First-principles data

- Rb2AuH5 in I4mm, +1.2% biaxial strain in the (001) plane: WC E(ε) − E(0) 0.467 meV per atom, mean in-plane stress σ∥ (positive = tensile) 0.306 GPa
- Nb2Cr3Mo in R-3m, +1% biaxial strain in the (0001) plane, other dimensions held: PET-OMat-S (machine-learned potential) E(ε) − E(0) 4.185 meV per atom, mean in-plane stress σ∥ (positive = tensile) 4.432 GPa
- LiCd2GaS4 in I-42m, +1.5% biaxial strain in the (001) plane: GGA-PBEsol E(ε) − E(0) 1.365 meV per atom, mean in-plane stress σ∥ (positive = tensile) 0.648 GPa
- Ir-Pt-Sn compound IrPtSn4 in P4/mmm, (001) in-plane biaxial strain of +1.6%: LDA (remark: doubtful) E(ε) − E(0) 4.203 meV per atom
- cubic TiSrO3 in Pm-3m, shear strain of +3.38% between the [110] and [001] directions: SCAN+rVV10 E(ε) − E(0) 5.317 meV per atom, shear stress 4.157 GPa
- MgCdZn2Se2S2 in C2, -2.25% biaxial strain in the (001) plane, other dimensions held: GGA-PBEsol E(ε) − E(0) 10.51 meV per atom, mean in-plane stress σ∥ (positive = tensile) -3.416 GPa
- thortveitite (Sc2Si2O7), (100) in-plane biaxial strain of -1.5%: rigid-ion Morse (force field) E(ε) − E(0) 5.140 meV per atom, mean in-plane stress σ∥ (positive = tensile) -4.760 GPa
- BiYNa2Te3Se in Pm, (010) in-plane biaxial strain of +1%: GGA-PBEsol E(ε) − E(0) 1.156 meV per atom, mean in-plane stress σ∥ (positive = tensile) 0.606 GPa
- ordered Cd0.25Hg0.75Te in Amm2, shear strain of +5.4% between the [001] and [100] directions: PET-MAD-S 1.6 (machine-learned potential) E(ε) − E(0) 6.134 meV per atom, shear stress 1.053 GPa
- antifluorite Li2O, [001] axis strained by +1%, remaining dimensions unchanged: GGA-PBEsol E(ε) − E(0) 0.310 meV per atom, uniaxial tensile stress (negative in compression) 2.068 GPa
- magnesium cadmium zinc selenide (Mg2CdZnSe4) in P-4m2, (110) in-plane biaxial strain of +1%: r²SCAN E(ε) − E(0) 0.833 meV per atom, mean in-plane stress σ∥ (positive = tensile) 0.508 GPa
- scandium aluminum gallium nitride (Sc2AlGaN4) in C2/m, +2.4% (001) biaxial strain, out-of-plane dimension fixed: LDA E(ε) − E(0) 18.23 meV per atom, mean in-plane stress σ∥ (positive = tensile) 11.94 GPa